DFT results

crystal	space group	theory	mean electron effective mass [m_e]
monoclinic La2ZnPdO6	P21/c	HSE06 with spin-orbit coupling where it matters, over all directions	1.13